DFT results

BSE on r2SCAN gives B1 F7 S1 (space group F23) (element: S) a BSE core-exciton binding energy of the first S K-edge peak of 8.0 eV and a S K-edge linear dichroism of 0.00 Mb.